Calculated properties

| crystal | symmetry | system | functional | result |
|---|---|---|---|---|
| CdTe | F-43m | in compression along [100], other stresses relaxed | DFT-r2SCAN | true compressive stress (at 12% compressive strain) 1.91 GPa; true compressive stress (at 14% compressive strain) 2.06 GPa; true compressive stress (at 16% compressive strain) 2.19 GPa; true compressive stress (at 18% compressive strain) 2.30 GPa; true compressive stress (at 20% compressive strain) 2.41 GPa; true compressive stress (at 22% compressive strain) 2.52 GPa |
| BAs | #216 | compression ∥ [111], all other σij = 0 | RPBE | true compressive stress (at 22.8% compressive strain) 78.9 GPa; true compressive stress (at 24% compressive strain) 78.5 GPa; true compressive stress (at 26% compressive strain) 58.1 GPa |
| Al3Sc | #221 | L12, [100] uniaxial compression, all other stresses zero | DFT-PBEsol | true compressive stress (at 11% compressive strain) 18.1 GPa; true compressive stress (at 11.5% compressive strain) 18.2 GPa; true compressive stress (at 11.7% compressive strain) 17.9 GPa; true compressive stress (at 12% compressive strain) 17.2 GPa; true compressive stress (at 14% compressive strain) 11.8 GPa |
| AlAs | #216 | compression ∥ [100], all other σij = 0 | RPBE | true compressive stress (at 0.8% compressive strain) 0.58 GPa; true compressive stress (at 2% compressive strain) 1.40 GPa; true compressive stress (at 4% compressive strain) 2.68 GPa; true compressive stress (at 6% compressive strain) 3.77 GPa; true compressive stress (at 8% compressive strain) 4.79 GPa; true compressive stress (at 10% compressive strain) 5.60 GPa |